Calculated properties

1. AFE Pbca Hf0.5Zr0.5O2 containing substitutional N (3.12% of anion sites) and compensating O vacancies (1.56% of O sites), εxx = εyy = 0% referred to the polar phase's (001) plane, this phase's own lowest-energy orientation, one SQS realization, Hf16Zr16O61N2: r2SCAN+rVV10 effective coordination number (ECN) of Hf 6.7, average first-shell bond length of Hf 2.136 Å, effective coordination number (ECN) of Zr 6.8, average first-shell bond length of Zr 2.152 Å, effective coordination number (ECN) of O 3.4, average first-shell bond length of O 2.143 Å